Simulation summary

| Formula | Space group | System | Method | Remark | Result |
|---|---|---|---|---|---|
| MnAuIn4 | I422 | - | PBEsol | - | net moment 0.56 μB per atom |
| AuSi3Sr (100) surface | I4mm | d_slab = 6.7 Å | r2SCAN | doubtful: it includes the strain energy of another functional's geometry | surface energy 0.82 J/m² |
| PtSSe3Sn | P3m1 | As_S defect, 1 out of 4 | rSCAN | doubtful: it includes the strain energy of another functional's geometry | substitution energy 1.30 eV |
| NbSi6TaW | P2 | Ge_Si defect (next to 1 Nb, 9 Si, 1 Ta and 3 W), 1 out of 24 | PBEsol | - | density of states within about 0.4 eV of the Fermi level 0.299 states/eV per atom |